Simulation summary

clean W(110), reaction Mo(NtBu)2(NMe2)2 → Mo(NtBu)(NMe2)2* + NtBu* (Mo(NtBu)2(NMe2)2 = bis(tert-butylimido)bis(dimethylamido)molybdenum) at a full inhibitor layer of aniline (bound by aniline → C6H6N* + ½ H2; 2.7 per nm²), 1.48 nm² supercell, gas pressure 10 Pa; transition-state theory on rev-vdW-DF2//r2SCAN+rVV10 (remark: not checked against measurements; from a constrained structure, not a true saddle; the final products' energy is unknown; with estimated vibrations); log10 of the net rate per site in s⁻¹, ignoring competing reactions (150 °C) -56.6; log10 of the net rate per site in s⁻¹, ignoring competing reactions (250 °C) -47.1; log10 of the net rate per site in s⁻¹, ignoring competing reactions (350 °C) -40.6
clean Ru(0001), triisobutylaluminium adsorbed on a full inhibitor layer of aniline (bound by aniline → C6H6N* + ½ H2; 1.9 per nm²), surface cell area 1.57 nm²; optB88-vdW//r2SCAN+rVV10 (remark: not checked against measurements); molecular adsorption energy (negative if bound) -1.99 eV
a-SiO2 with an OH site density of 4.1 sites/nm², reaction O-H* + TiI4 → O-TiI3* + HI at a full inhibitor layer of (dimethylamino)trimethylsilane (bound by SiMe3(NMe2) + H* → SiC3H9* + C2H7N; 2.8 per nm²), surface cell area 1.45 nm²; rev-vdW-DF2//r2SCAN+rVV10 (remark: not checked against measurements; one patch of a glass that a learned potential made; the slab has a lower form); transition-state energy (relative to the separated reactants) 2.16 eV; activation barrier (from the adsorbed state) 2.58 eV; shift of the transition-state energy by the inhibitor (inhibited less uninhibited surface, each at its best site) 2.45 eV; reaction energy (from the separated reactants to the adsorbed products) 1.70 eV; reaction energy (from the separated reactants to the separated products) 1.59 eV
pristine TiN(100), reaction Mo(CO)6 → Mo(CO)5* + CO*, surface cell area 1.16 nm²; optB88-vdW//r2SCAN+rVV10 (remark: r2SCAN+rVV10 missed its lab check on barriers; a higher saddle may lie on the way; an unconfirmed saddle); activation barrier (from the adsorbed state) 0.51 eV; transition-state energy (relative to the separated reactants) -0.82 eV
a-HfO2 with an OH site density of 6.7 sites/nm², inhibitor layer of butylsilane (bound by SiH3(nBu) + H* → SiC4H11* + H2), surface cell area 1.19 nm²; optB88-vdW//r2SCAN+rVV10 (remark: r2SCAN+rVV10 missed its lab check on layers' densities and losses; one patch of a glass that a learned potential made; this layer may not form); saturation coverage (until sites run out or further molecules gain over 0.6 eV less than the first) 4.2 molecules per nm²
clean Cu(111), reaction Ta(NtBu)(NMe2)3 → Ta(NtBu)(NMe2)2* + NMe2* (Ta(NtBu)(NMe2)3 = (tert-butylimido)tris(dimethylamido)tantalum) at a full inhibitor layer of aniline (bound by aniline → C6H6N* + ½ H2; 5.4 per nm²), less one molecule per cell,, 1.48 nm² supercell, gas pressure 10 Pa; transition-state theory on r2SCAN+rVV10 (remark: not checked against measurements; a surface atom is drawn up, over an unknown barrier; from a constrained structure, not a true saddle; the final products' energy is unknown; the inhibitors move aside, over an unknown barrier; with estimated vibrations); log10 of the net rate per site in s⁻¹, ignoring competing reactions (150 °C) -35.3; log10 of the net rate per site in s⁻¹, ignoring competing reactions (250 °C) -29.6; log10 of the net rate per site in s⁻¹, ignoring competing reactions (350 °C) -25.7
amorphous MoO3 with 4.1 × 10¹⁴ OH/cm² (model of Mo native oxide), reaction MoCl5 → MoCl4* + Cl* at a full inhibitor layer of pyridine (bound by pyridine → C5H4N* + H*; 2.0 per nm²), less one molecule per cell,, surface cell area 1.46 nm²; optB88-vdW//r2SCAN+rVV10 (remark: not checked against measurements; in the adsorbed product the ligand only bridges to the surface; one patch of a glass that a learned potential made); reaction energy (from the separated reactants to the adsorbed products) -1.56 eV